Simulation summary

- 4H-SiC(0001), with one H on each top Si atom: r2SCAN+rVV10 (remark: a thin slab's edges, which may be those of its other face) VBM energy with respect to the vacuum level -6.13 eV, conduction band minimum relative to the vacuum level -3.29 eV
- free-standing monolayer 2H-MoTe2: HSE06 (remark: such values missed their lab check) absolute VBM energy (vacuum level = 0) -5.22 eV
- free-standing monolayer WSe2 (2H) under 2% biaxial compression: HSE06 (remark: such values missed their lab check) absolute VBM energy (vacuum level = 0) -5.40 eV
- free-standing monolayer WSSe (Janus 2H): r2SCAN+rVV10 (remark: such values missed their lab check) absolute VBM energy (vacuum level = 0) -5.67 eV
- amorphous Al2O3 with 7.2 OH per nm²: r2SCAN+rVV10 (remark: one small patch, and a learned potential made the glass; the surface is metastable, as it has a lower form; a thin slab's edges, which may be those of its other face) VBM energy with respect to the vacuum level -6.72 eV, conduction band minimum relative to the vacuum level -2.14 eV
- bare wurtzite ZnO(10-10): r2SCAN+rVV10 (remark: a thin slab's edges, which may be those of its other face) VBM energy with respect to the vacuum level -5.90 eV, conduction band minimum relative to the vacuum level -4.64 eV
- monolayer h-BN: r2SCAN+rVV10 (remark: a thin slab's edges, which may be those of its other face) valence band maximum relative to the vacuum level -6.04 eV, conduction band minimum relative to the vacuum level -0.84 eV
- Si(110), with one H on each top Si atom: r2SCAN+rVV10 (remark: a thin slab's edges, which may be those of its other face) VBM energy with respect to the vacuum level -4.82 eV, conduction band minimum relative to the vacuum level -3.59 eV
- AlN(10-10), with one NH2 on each top Al and one H on each top N: HSE06//r2SCAN+rVV10 (remark: a thin slab's edges, which may be those of its other face) VBM energy with respect to the vacuum level -5.92 eV
- bare GaN(10-10): r2SCAN+rVV10 (remark: a thin slab's edges, which may be those of its other face) valence band maximum relative to the vacuum level -5.87 eV, conduction band minimum relative to the vacuum level -3.90 eV
- free-standing monolayer MoSi2N4: r2SCAN+rVV10 (remark: such values missed their lab check) absolute VBM energy (vacuum level = 0) -5.47 eV
- fluorinated anatase TiO2(001), with 4.7 terminal F per nm²: r2SCAN+rVV10 (remark: the real surface's reconstruction is left out; a thin slab's edges, which may be those of its other face) VBM energy with respect to the vacuum level -8.92 eV, conduction band minimum relative to the vacuum level -6.04 eV
- bare NiO(100): HSE06//r2SCAN+rVV10 (remark: no Hubbard U; a thin slab's edges, which may be those of its other face) VBM energy with respect to the vacuum level -5.59 eV, conduction band minimum relative to the vacuum level -2.00 eV
- Ge(100)-(2×1), with one Cl on each dimer atom: r2SCAN+rVV10 (remark: a thin slab's edges, which may be those of its other face) VBM energy with respect to the vacuum level -6.38 eV, conduction band minimum relative to the vacuum level -5.10 eV
- fluorinated β-Ga2O3(010), with 2.9 terminal F and 8.7 bridging F per nm²: HSE06//r2SCAN+rVV10 (remark: the surface is metastable, as it has a lower form; a thin slab's edges, which may be those of its other face) VBM energy with respect to the vacuum level -9.83 eV, conduction band minimum relative to the vacuum level -5.24 eV
- bare MgO(100): HSE06+D3(BJ)//r2SCAN+rVV10 (remark: a thin slab's edges, which may be those of its other face) valence band maximum relative to the vacuum level -6.11 eV, conduction band minimum relative to the vacuum level -1.22 eV